compound  space group  method  net magnetic moment [μB/atom]  expt.
lithium technetium oxide (Li<sub>5</sub>Tc<sub>3</sub>O<sub>13</sub>)  P6<sub>3</sub>, No. 173  r2SCAN  0.0  -
RbPdCrF6  Pmmm  r2SCAN+U  0.0  -
manganese iron tungsten oxide (Mn<sub>2</sub>FeWO<sub>6</sub>)  P1, No. 1  r2SCAN+U  0.0  -
lithium bismuth bromide (LiBi<sub>4</sub>Br<sub>5</sub>)  Cm, No. 8  HSEsol  0.0  -
copper chromium chloride (Cu<sub>2</sub>CrCl<sub>5</sub>)  Cm, No. 8  PBE  0.4  -
barium strontium lanthanum iodide (BaSrLaI<sub>7</sub>)  C2/m, No. 12  r2SCAN+rVV10  0.0  -
C15 Fe<sub>2</sub>Gd  -  PBE  1.2  saturation moment per atom = 1.13 μB (MgCu2 type)
thorium osmium boride (ThOs<sub>3</sub>B<sub>2</sub>)  P6/mmm, No. 191  r2SCAN  0.0  -
corundum-type Nb<sub>2</sub>Mg<sub>4</sub>O<sub>9</sub>  -  r2SCANh  0.0  -
sodium iron nitride (Na<sub>3</sub>Fe<sub>2</sub>N<sub>4</sub>)  P-1, No. 2  r2SCAN  0.0  -
sodium gold oxide (NaAuO<sub>2</sub>)  C2/m, No. 12  r2SCAN  0.0  -
Cs2TlBiBr6  C2/m  r2SCAN  0.0  -
NpCoB4  Cmmm  r2SCAN  0.0  -
ordered KSn<sub>0.5</sub>Si<sub>0.5</sub>  C2/c, No. 15  r2SCAN  0.0  -
iron platinum arsenide (FePt<sub>5</sub>As)  P4/mmm, No. 123  r2SCAN  0.0  -
beta-Nb2C  P-31m  r2SCAN  0.0  -